Calculated properties

compound; symmetry; case; method; remark; result
α-cristobalite SiO2(101) surface with 4.9 single silanol groups per nm²; -; "band of the O-H stretch of hydrogen-bonded OH bonded to Si (the lower in wavenumber of 2 such; one mode per cell) at the reacting site after the step O-SiMe3* + SiH2(NEt2)2 → O-SiH2(NEt2)* + SiMe3(NEt2) (earlier: SiMe3(NMe2) binds at O-H and loses NMe2 as HNMe2), cell area 1.6 nm²"; r²SCAN+rVV10; the product may have lower forms; "⟨d⟩ of the stretching bonds 1.002 Å; Cartesian interatomic force constant along the bond 31.8 eV/Å²; hydrogen-to-nitrogen distance in the hydrogen bond 1.74 Å"
Au/Ir(111) (single adatom, 1.5% biaxial compression); -; -; transition-state theory on RPBE with r²SCAN+rVV10's prefactor; "not checked against measurements; only a scale, as the barrier is under 3 kT"; "single-path hopping rate in the most favourable direction at 250 °C 7.4e+10 s⁻¹; single-path hopping rate in the most favourable direction at 400 °C 1.4e+11 s⁻¹"
2H-AlN; -; (C(N)–Zn(Al)) defect complex, charge -1, spin 1/2, about C3v symmetry, nucleus: N with 4 Al at 1.88 to 1.92 Å, 2.97 Å from the atom with the most spin, mean of 3 alike; DD-PBE0 on HSE06 geometries; -; "¹⁴N isotropic hyperfine coupling constant 5.95 MHz; ¹⁴N anisotropic hyperfine constant b (A∥ = a + 2b) 1.88 MHz; ¹⁴N quadrupole coupling constant e²qQ/h 0.11 MHz; integrated spin magnetization in the atom's Voronoi volume 0.034 electrons"
amorphous In-Ga mixed oxide with a molar In-to-Ga ratio of 1:5; -; "O atom (bonded to 1 In and 2 Ga; to 1 In and 3 Ga without the defect; 2.86 Å from the defect) at interstitial H (charge +1; as a hydroxyl; nearest metals Ga at 2.3 Å, Ga at 2.5 Å, Ga at 2.7 Å, In at 2.9 Å and In at 3.1 Å)"; HSE06 on r²SCAN geometries; "such values missed their lab check; a learned potential made the glass"; ¹⁷O quadrupole coupling C_Q (eQV_zz/h) 5.22 MHz
missing Ge atom close to the GeO2/Ge(001) heterointerface; -; 7.9 Å into Ge from interface 1, 4-fold Ge-coordinated site; TASK; "one site in one model; a nearby site is lower; a lower state of another sort isn't counted; not converged with the cell's size; the same calculation in HSE06 missed its lab check"; effective correlation energy U_eff at charge state -3 0.31 eV
a-InGaZnO (In:Ga:Zn = 2:1:3); -; "Ga atom (neighbours O at 1.85, 1.86 and 1.90 Å; H at 1.57 Å; nearest metal Zn at 3.03 Å; 1.57 Å from the defect) at an O vacancy holding one H (charge +1; as H on metal; the missing O was bonded to 1 Ga and 2 Zn; nearest metals Ga at 1.8 Å, Zn at 1.9 Å, Zn at 2.1 Å, Zn at 2.9 Å and Ga at 3.3 Å)"; r2SCAN meta-GGA; "not checked against measurements; a learned potential made the glass; without the cell's charged background, about 0.2 eV higher per unit of positive charge; with the core hole its sign may differ"; "initial-state gallium 1s core-electron binding energy minus its mean value in the film without defects 0.45 eV; initial-state chemical shift of the Ga 1s XPS binding energy from the same atom's defect-free value 0.61 eV"
TaKO3; Pm-3m; Pm-3m perovskite, shear plane (001), shear direction [110], all other stresses zero; HSE06 on r²SCAN geometries; "the same calculation in r2SCAN missed its lab check; in r2SCAN an instability sets in before the peak"; estimated ideal shear strength (ISS) at the peak strain from r2SCAN 40.4 GPa
monoclinic (P21/c) ZrO2 with Sc on 6.25% of the cation sites, compensating vacancies on 1.56% of the O sites and uncompensated vacancies on 3.12% of the O sites; -; stress-free, one quasi-random Zr30Sc2O61 cell; HSE06 on r²SCAN+rVV10 geometries; not checked against measurements; "HOMO energy relative to the polar Pca2_1 phase, anion-aligned 0.59 eV; conduction-band-minimum shift from the polar Pca21 phase's value, anion-aligned 0.03 eV"
GeH2(NH2)2 + NH3 → GeH(NH2)3 + H2 (gas-phase protonolysis); -; -; r²SCAN-D4//ωB97X-D3(BJ); -; enthalpy of reaction at 298 K -17.0 kJ/mol
monoclinic HfO2 (-111) surface after fluorination (18.3 × 10¹⁴ F atoms/cm²); -; "surface Hf atom (bonded to 4 F and 4 O; 2.2 Å below the adsorbate-free surface's top heavy atom; one of 2 alike) beside intact adsorbed TiCl4, surface coverage 0.76 nm⁻²"; r²SCAN ΔSCF on r²SCAN+rVV10 geometries; "its lab check passed, but had no case like this; the surface is metastable, as it has a lower form; partly dissociated, with a bond stretched by over 18%; its calibration, in a metal, may not carry over; a bond of the surface opens; less sure for a transition metal in a compound"; binding energy E_b of the hafnium 4f7/2 level with respect to the vacuum level of the surface without adsorbates (calibrated to one measured line) 24.78 eV
monoclinic ZrO2; P21/c; point defect Ir(Zr), total spin moment of 1 μB in the -2 charge state and 0 μB in the -3 charge state; DD-r²SCAN; "one charge is never the lowest (negative U); such values missed their lab check"; PL band width W(0 K) for electron capture by the -2 state 0.49 eV
amorphous In-Zn mixed oxide with a molar In-to-Zn ratio of 5:1; -; O atom (bonded to 4 In at 2.13 to 2.31 Å), quenched sample no. 5, free of defects; LAK on r²SCAN geometries; "such values missed their lab check; a learned potential made the glass"; ¹⁷O quadrupole coupling C_Q (eQV_zz/h) 3.25 MHz
a-InGaZnO (In:Ga:Zn = 1:3:2); -; O atom (bonded to 2 In, 1 Ga and 1 Zn at 1.98 to 2.24 Å), quenched sample no. 6, free of defects; r²SCAN with semicore states; "such values missed their lab check; a learned potential made the glass"; ¹⁷O quadrupole coupling C_Q (eQV_zz/h) 3.17 MHz
clean Cu(111) surface; -; "C atom (bonded to 3 H and O; one of 3 alike) of intact adsorbed SiPh(OMe)3, surface coverage 0.67 nm⁻²"; PBEsol ΔSCF on r²SCAN+rVV10 geometries; its lab check passed, but had no case like this; E_B(C 1s) (E_F = 0, calibrated to one experimental line) 286.46 eV
C; Fd-3m; (N(C)–V(C)) defect complex, total spin moment of 2 μB in the -1 charge state and 1 μB in the -2 charge state; DD-r²SCAN + one-dimensional multiphonon theory with HSE06 coupling; "from an extrapolated curve; other routes probably dominate; such values missed their lab check badly, and real capture can be far faster"; electron-capture cross section of the -1 charge state at 300 K, direct multiphonon process 1.6e-20 cm²
tetragonal (P42/nmc) Hf0.5Zr0.5O2 with Sc on 6.25% of the cation sites and H on 3.12% of the anion sites; -; stress-free, one quasi-random Hf15Zr15Sc2O62H2 cell; r²SCAN+rVV10; -; cell volume normalised by the number of cation sites 33.11 Å^3
gaseous AsO(OH); -; name: hydroxooxoarsenic; binary-encounter-Bethe (BEB) theory on G0W0 levels//ωB97X-D3(BJ); not checked against measurements; "k_ion (Maxwellian electrons, k_BT = 2 eV) 1e-16 m³/s; k_ion (Maxwellian electrons, k_BT = 3 eV) 1e-15 m³/s; k_ion (Maxwellian electrons, k_BT = 5 eV) 7.6e-15 m³/s; k_ion (Maxwellian electrons, k_BT = 10 eV) 4.3e-14 m³/s"
HfZrO4; Pc; Ti on Hf's site next to Y on Hf's site, polar orthorhombic phase, Hf and Zr in alternate (001) planes, charge -1; r2SCAN meta-GGA; such values missed their lab check; "initial-state O 1s core-level shift ΔE_B with respect to the perfect crystal for the atom at 0.9 Å from the defect centre 0.16 eV; initial-state O 1s core-level shift ΔE_B with respect to the perfect crystal for the atom at 2.2 Å from the defect centre -0.34 eV; O 1s binding energy shift from the defect-free crystal in the initial-state approximation, for one atom 2.5 Å from the defect centre (lower value of 2 site types at this distance) -0.47 eV; initial-state chemical shift of the oxygen 1s binding energy, referenced to the perfect lattice, for the atom with the higher value of 2 distinct kinds lying 2.5 Å from the centre of the defect 0.08 eV; initial-state O 1s core-level shift ΔE_B with respect to the perfect crystal for the atom at 2.6 Å from the defect centre -0.13 eV; initial-state O 1s core-level shift ΔE_B with respect to the perfect crystal for the atom at 2.8 Å from the defect centre -0.46 eV"
vacant O site with NH introduced, near the interface of amorphous HfO2 on amorphous In2O3; -; d_int = 0.0 Å (in a-HfO2, from interface #1); HISS; "one site in one model; a metastable level in HSE06; the glass itself may hold the carrier; the passivant doesn't stay bonded at the defect; the defect moves or rebonds away from this site; a nearby site is lower; a lower state of another sort isn't counted; includes a wider rearrangement of the stack; its depth differs with its charge; the same calculation in HSE06 missed its lab check"; +5/+4 trap level above the valence band edge of amorphous In2O3 2.90 eV
[Au(C3H4N2)(H2O)3]³⁺(aq) ⇌ [Au(C3H4N2)(OH)(H2O)2]²⁺(aq) + H⁺(aq); -; ligand, in any protonation state: imidazole; ωB97M-V/C-PCM//B3LYP-D4 with no outer waters and a literature proton hydration energy; the same calculation in ωB97M-V/SMD missed its lab check; pK_a at 25 °C -26.7
single Mo adatom at a B step (with a triangular microfacet) of fcc Co(111); -; -; transition-state theory on RPBE; "the same calculation in r2SCAN+rVV10 missed its lab check on barriers; the adatom is metastable, as it's lower once it enters or rearranges the surface; functionals disagree on its spin; the prefactor is assumed, and may be tenfold off; only a scale, as the barrier is under 3 kT"; "exchange-mediated step-descent rate per path, 250 °C 3.7e+11 s⁻¹; exchange-mediated step-descent rate per path, 400 °C 5.9e+11 s⁻¹"
reaction HI* + O* → OH* + I* on Al/Cu-terminated η2-CuAl(001) (axes b < c < a); -; -; r²SCAN+rVV10//rev-vdW-DF2; the same calculation in rev-vdW-DF2 missed its lab check; activation energy E_a (reference: reactants adsorbed separately) 0.11 eV
H-terminated 4H-SiC(0001) (one H per surface Si atom); -; band of the Si-H stretch of SiH bonded to three C (5 modes per cell) at the reacting site before the step Si-H* + Hf(NMe2)4 → Si-Hf(NMe2)3* + HNMe2, cell area 1.0 nm²; r²SCAN+rVV10; not checked against measurements; IR band intensity per simulation cell (electric field along the surface normal) 84 km/mol
clean MgO(100) after replacing O with 2 F at 0.7 nm⁻²; -; recoil ejection of MgF2 from the surface, outward normal recoil on the MgF2 moiety as a whole, bridging ligands shared with neighbours included, surface coordination 4 Mg-O/5 F-Mg, Mg 1.41 Å down from the highest atom, 1.41 nm² surface cell, 0 K; r²SCAN molecular dynamics; "not checked against measurements; may be off, as the trajectory didn't conserve energy well; the threshold for a recoil of one of its atoms alone could be quite different"; "min. recoil energy required for ejection 11.4 eV; minimum recoil energy for ejection over the removal energy at frozen geometry 0.82"
cubic ZnS; -; (Ag(Zn)–H(i)) defect complex, most stable geometry for each charge state; HSE06 hybrid DFT; not checked against measurements; "Ω_rel for q = +1 with E_F at the valence-band maximum 17.8 Å^3; relaxation volume in charge state +1 with the Fermi level at the conduction band minimum 28.0 Å^3; lowest (most negative or least positive) strain derivative of the formation energy among defect orientations, (001) biaxial tension, charge state +1, Fermi level at the valence band maximum -98 meV/%; maximum dE_f/dε over defect orientations for biaxial tensile strain in the (001) plane, q = +1, E_F at the VBM -54 meV/%; dE_f/dε for uniaxial stress ∥ [110] (ε > 0 in tension, q = +1, E_F = E_VBM, min. over orientations) -65 meV/%; strain coefficient of the formation energy (tension positive) for uniaxial loading along [110] with free lateral relaxation, most positive over orientations, charge +1, Fermi level at E_V -8 meV/%"
reaction Co(acac)3* → Co(acac)2* + acac* on Co/Si-terminated CoSi(100) precovered with 2.6 CH3 per nm²; -; 1.56 nm² cell, acac: acetylacetonate; harmonic transition-state theory on RPBE//rev-vdW-DF2; "the surface itself rearranges; DFT didn't follow the whole path; an earlier saddle may be higher; may be too fast, as any rise to the separated fragments isn't counted; the reactant is unbound in this method, so this means little"; "decadic logarithm of the forward rate coefficient in s⁻¹ at 200 °C -1.3; decadic logarithm of the forward rate coefficient in s⁻¹ at 300 °C 1.1; decadic logarithm of the forward rate coefficient in s⁻¹ at 400 °C 2.7"
HCN(ads) → CN(ads) + H(ads) on the Rh(100) surface; -; -; optB88-vdW//rev-vdW-DF2; the same calculation in rev-vdW-DF2 missed its lab check; "reaction barrier measured from the adsorbed reactant 0.67 eV; energy of the activated complex relative to the reactant in the gas phase -1.40 eV"
amorphous Ga2O3 (a-Ga2O3); -; "O atom (bonded to 3 Ga; 2.88 Å from the defect) at an O vacancy (charge +2; the missing O was bonded to 3 Ga; nearest metals Ga at 1.9 Å, Ga at 1.9 Å, Ga at 2.0 Å, Ga at 3.1 Å and Ga at 3.2 Å)"; LAK on r²SCAN geometries; "such values missed their lab check; a learned potential made the glass"; ¹⁷O quadrupole coupling C_Q (eQV_zz/h) 5.25 MHz
wurtzite GaN; P63mc; (Sc(Ga)–N(i)) defect complex, charge +2, spin 1/2, about Cs symmetry, nucleus: Ga with 4 N at 1.92 to 1.97 Å, 4.68 Å from the atom with the most spin, mean of 2 alike; HSE06 hybrid DFT; the isotropic part lacks core polarization; "principal value of A(⁶⁹Ga) closest to zero 2.80 MHz; middle principal value of A(⁶⁹Ga) by magnitude 3.07 MHz; ⁶⁹Ga A-tensor eigenvalue of largest magnitude 5.21 MHz"
reaction Cu(P(CH3)3)(Cp)* → Cu(cyclo[CCHCHCHCH])(P(CH3)3)* + H* on Al-terminated θ-CuAl2(001) precovered with 6.6 CH3 per nm²; -; surface cell area 1.83 nm²; rev-vdW-DF2; "this method missed its lab check on clean surfaces' barriers; the layer rearranges into a higher form than its reference, and a lower one may exist"; energy of the activated complex relative to the reactant in the gas phase 0.46 eV
N vacancy in the near-interface region of Si3N4 on polar-face Al0.25Ga0.75N; -; 1.4 Å deep in Al0.25Ga0.75N, measured from interface 1 (metal-polar (0001) face of Al0.25Ga0.75N against Si3N4), 4 Ga neighbours; HSE06 hybrid DFT; "one site in one model; this method missed its lab check"; isotropic 69Ga hyperfine splitting constant of the atom bearing the most spin density, in the 0 charge state 1384.4 MHz
substitutionally Sb-doped Zn2SnO4 (P4122) (12.5% of Zn sites, 3.1×10²¹ cm⁻³); -; neutral dopants in a periodic supercell, site with 4 O neighbours, lattice fixed at the undoped host's r2SCAN values, site symmetry 2; r2SCAN meta-GGA; not checked against measurements; "mean NN distance d_NN of Sb 2.127 Å; smallest first-neighbour distance around antimony 2.050 Å; maximum nearest-neighbour distance of Sb 2.205 Å; distance of Sb from the ideal lattice position 0.13 Å; average nearest-neighbor distance of the replaced atom in the undoped crystal 1.994 Å; mean stress-free linear lattice strain 1.645 %"